DFT results

| crystal | symmetry | case | method | remark | CQ(⁷⁵As) [MHz] | asymmetry of the EFG tensor |
|---|---|---|---|---|---|---|
| zinc-blende GaAs | F-43m | O on As's site, charge 0, spin 1/2, about C3v symmetry, nucleus: As with 4 Ga at 2.45 to 2.46 Å, 10.08 Å from the atom with the most spin, mean of 3 alike | DFT-HSE06 | this charge is never the stable one; the sign means little, as η is near 1 | -2.12 | 0.93 |